First-principles data

strontium cobalt gold phosphide Sr2CoAuP2 (P-6m2, No. 187) | DFT (r2SCAN) (remark: doubtful) | near-EF spin polarization: -75.42 % | maximum spin magnetic moment on a single atom: 1.616 μB